Calculated properties

crystal & space group & case & functional & remark & result \\
\hline
magnesium fluoride & - & slab model of the (110) surface, ~10 Å thick & PBEsol & - & unit-cell parameter a 3.062 angstrom; unit-cell edge length b 6.560 angstrom; mean nearest-neighbor separation 1.952 angstrom; out-of-plane distance between the outermost atoms 9.118 angstrom \\
Sr$_{4}$Ta$_{2}$PN$_{5}$ & P1, No. 1 & two dopants in close proximity & PBEsol & - & pairwise interaction energy ΔE$_{int}$ (positive = repulsive) -0.570 eV \\
L12 MnPd$_{3}$ & - & neutral manganese vacancy, supercell of 32 atoms, under manganese-rich conditions & HSE06 & doubtful: it includes the strain energy of another functional's geometry & E$_{f}$ 3.00 eV \\
Ga$_{5}$AlPSb$_{5}$ & P1, No. 1 & arsenic at the antimony position (site 5 of 5), 1/10 substitution & MS1 & doubtful: it includes the strain energy of another functional's geometry & ΔE$_{sub}$ -0.60 eV \\
Ag$_{2}$ZnGeSe$_{3}$Te & Amm2, No. 38 & - & LDA & - & calculated bandgap energy 0.00 eV \\
Pt$_{2}$CoNiGa$_{2}$ & P-1, No. 2 & - & PBEsol & - & total magnetic moment per atom 0.24 μB per atom \\
Cu$_{7}$Zn$_{2}$Ga$_{2}$ & Imm2, No. 44 & (010) surface plane, film thickness 10.8 Å & PBEsol & - & vacuum work function 4.44 eV \\
Mn8Co4Si3Ge & P-43m & - & r2SCAN & doubtful & total magnetic moment per atom 0.75 μB per atom \\
silicon carbide & C2, No. 5 & - & LDA & - & average DOS within approximately ±0.4 eV of the Fermi level 0.205 states/eV per atom \\
Y$_{5}$RuCu$_{4}$ & P4/mmm, No. 123 & (101) surface plane, film thickness 10.0 Å & r2SCAN & - & mean nearest-neighbor separation 2.824 angstrom; separation of the film's two opposite outermost atomic planes 9.104 angstrom; minimum interatomic distance 2.622 angstrom \\
SiSO & I2$_{1}$2$_{1}$2$_{1}$, No. 24 & - & vdW-DF3-opt2 & - & incompressibility 35 GPa \\
Cr2Mn & P-3m1 & (0001) surface, 12.2 Å film & HISS & doubtful & average DOS within approximately ±0.2 eV of the Fermi level 0.536 states/eV per atom \\
Tl$_{2}$MnBr$_{6}$ & Fm-3m, No. 225 & - & PET-OMat-S (machine-learned potential) & - & mean atomic volume 31.7 Å^3/atom \\
gallium nitride & - & rhenium at the gallium position, 1/18 substitution & PBEsol & - & ΔE$_{sub}$ 5.23 eV \\
Zr$_{3}$Ti$_{3}$FeSe$_{2}$ & P31m, No. 157 & - & HSE06 & doubtful: it includes the strain energy of another functional's geometry & formation energy -0.56 eV atom⁻¹ \\
Ag3VSe4 & P-43m & - & HSE06 & - & calculated largest E$_{g}$ near the Fermi energy 1.561 eV; calculated electronic gap between occupied and empty levels 1.561 eV \\